With HSE06 hybrid DFT, we obtain for Ag2Ca3Zn (P4/mmm) a bulk elastic modulus of 33 GPa. Calculations on AlCLuO (P63mc) with r2SCAN meta-GGA yield a cell volume per atom of 12.7 Å3/atom. With PET-OMat-S (machine-learned potential), we obtain for BVO4 (I-4) a minimum optical phonon frequency ω_min at the Γ point (imaginary modes negative) of 106.6 1/cm. With vdW-DF-cx, we obtain for LiZrIrGe (F-43m) a cell volume per atom of 15.3 Å3/atom. Calculations on O3Sr2Zn (Immm) with DFT-LDA yield a heat of formation of -2.55 eV atom⁻¹. With AM05, we obtain for InGa4P2Bi3 (R3m) (remark: doubtful: it includes the strain energy of another functional's geometry) a heat of formation of -0.03 eV atom⁻¹. Calculations on W2P3 (P-6m2) with GGA-PBEsol yield a minimum optical phonon frequency ω_min at the Γ point (imaginary modes negative) of 112.0 1/cm. Calculations on Be2SeTe (I-42d) ((100)-plane biaxial strain: +0.75%) with MACE-MPA-0+D3(BJ) (machine-learned potential) yield a strain energy per atom of 0.802 meV atom⁻¹ and an average in-plane stress (tensile positive) of 0.867 GPa. With SevenNet-l3i5 (machine-learned potential), we obtain for Al3AuRu2 (Cmmm) a minimum optical phonon frequency ω_min at the Γ point (imaginary modes negative) of 73.58 1/cm. Calculations on InPd9Sb2 (P-3m1) (at the lattice parameters of Ni9InSb2) with r2SCAN meta-GGA yield a minimum optical phonon frequency ω_min at the Γ point (imaginary modes negative) of 108.8 1/cm. With GGA-PBEsol, we obtain for MgSnZn (F-43m) a minimum optical phonon frequency ω_min at the Γ point (imaginary modes negative) of 156.3 1/cm, an electron-phonon coupling strength λ of 0.280 and an electron MFP at room temperature of 16.12 nm. Calculations on Hg3Se3TeZn (R3m) with Stillinger-Weber (force field) yield a bulk elastic modulus of 54 GPa. With HSE06 hybrid DFT, we obtain for InAlN2 (P3m1) (+1.5% uniaxial strain along [0001]) a theoretical lowest direct band-gap energy E_dir of 1.613 eV. As measured, Al0.5In0.5N (alloy, wurtzite, P63mc) has an optical gap of 2.56 eV (film, sputtered on sapphire, degenerate n-type 10^20-10^21 cm-3, Burstein-Moss shifted). Calculations on CaNb2Ir2 (I4/mmm) with HSE06 hybrid DFT yield a bulk elastic modulus of 163 GPa. Calculations on Bi3AlSe6 (R3m) with HSE06+D3(BJ) yield a cell volume per atom of 25.4 Å3/atom. Calculations on Al2SSe2 (Cc) with r2SCAN meta-GGA (remark: doubtful: two programs disagree under PBEsol) yield a cell volume per atom of 24.4 Å3/atom. With B1WC, we obtain for AlCuHg2Te4 (I-4) a theoretical lowest direct band-gap energy E_dir of 0.885 eV. With r2SCAN meta-GGA, we obtain for AgF6KSn (P312) an electron effective mass of 0.65 m_e. With HISS, we obtain for Ni2InAuSn2 (P-4m2) a bulk elastic modulus of 113 GPa. With GGA-PBEsol, we obtain for Cd7Te8Zn (P3m1) a heat of formation of -0.37 eV atom⁻¹. With HSEsol, we obtain for In2LaRh2Zn (Cccm) (remark: doubtful: the cell and its end members may not have kept one structure) a formation energy referenced to the P6/mmm phases of LaRh2Zn3 and LaRh2In3 of 5.981 meV atom⁻¹. Calculations on Rh3Sn (P63/mmc) with r²SCAN+rVV10 yield a theoretical energy band gap of 0.00 eV. Calculations on Nb2NiPt (P4/mmm) with HSEsol+SOC yield a theoretical energy band gap of 0.00 eV. Calculations on Bi2S2SnTe2 (R3m) with HSE06 hybrid DFT yield a theoretical lowest direct band-gap energy E_dir of 0.250 eV.